formula & space group & case & method & remark & E_form [eV] \\
\hline
BTO & Pm & neutral Ti vacancy defect (v(Ti)), 30-atom supercell, referenced to the pure elements & MACE-MPA-0+D3(BJ) (machine-learned potential) & - & 13.81 \\
ordered In₀.₅Al₀.₅P & R3m & neutral Al vacancy defect (v(Al)) (site 3 of 4), 48-atom supercell, referenced to the pure elements & PBE+D3(BJ) & doubtful: it includes the strain energy of another functional's geometry & 5.06 \\